Computed values

An O atom (bonded to 2 Ga and 1 Zn; 3.11 Å from the defect) at an O vacancy (charge +2; the missing O was bonded to 1 In, 1 Ga and 1 Zn; nearest metals Zn at 2.0 Å, Ga at 2.3 Å, In at 2.5 Å, Ga at 3.1 Å and Ga at 3.3 Å) in a-InGaZnO4 was studied in r2SCAN (remark: such values missed their lab check; a learned potential made the glass), where its nuclear quadrupole coupling constant C_Q of ¹⁷O equals 5.76 MHz and its EFG asymmetry parameter η equals 0.60.